{"compound": "V16TiMg3O36", "space_group": "P1", "method": "r2SCAN+U", "density [g/cm³]": 3.92, "energy above competing phases [meV/atom]": 89}